At the RPBE//rev-vdW-DF2 level, the reaction Ir(hfac)(CO)* → Ir(hfac)* + CO* on Ir(211) (hfac: hexafluoroacetylacetonate) (remark: the top lies below the separated reactants or products) shows an activation barrier relative to the adsorbed reactant of -0.01 eV.